DFT results

We ran SCAN on a freestanding sheet of HfRe$_2$S$_3$Se$_3$ (remark: doubtful: it includes the strain energy of another functional's geometry) and found that its ΔH$_f$ is -0.80 eV per atom.